DFT results

With r2SCAN meta-GGA, we obtain for the recoil ejection of MoCl from the surface of monolayer of MoS2, then modified (S replaced by Cl: 1.4 per nm²) (kick along the outward normal to the group MoCl as a whole with ligands that it shared with its neighbours, which has 5 Mo-S and 2 Cl-Mo bonds to the surface and whose Mo lies 1.77 Å below the highest atom, 1.40 nm² cell at 0 K) a mean length of its Mo-S bonds to the surface (before the kick) of 2.40 Å, a mean length of its Cl-Mo bonds to the surface (before the kick) of 2.60 Å, a Mo-Cl bond length within the group (before the kick) of 2.51 Å, a total Bader charge of the group (before the kick) of 0.61 e, a Bader charge of the kicked Mo (before the kick) of 1.11 e and a mean Bader charge of the Mo bonded to it (before the kick) of 1.10 e.